Formula	Case	Theory	Atomic-sphere-projected spin magnetic moment of the ruthenium at 132.71 fs into the trajectory [Bohr magnetons]	Atomic-sphere-projected spin magnetic moment of the ruthenium at 177.47 fs into the trajectory [Bohr magnetons]	Atomic-sphere-projected spin magnetic moment of the ruthenium at 234.12 fs into the trajectory [Bohr magnetons]
pristine ruthenium (101̄0) surface	recoil ejection of Ru from the surface, kick 50° from the outward normal at a random open azimuth to the Ru atom, which has 8 Ru-Ru bonds to the surface and is outermost, 0.92 nm² cell at 0 K, one trajectory after a recoil of 17.2 eV	r²SCAN molecular dynamics	3.09	3.23	3.26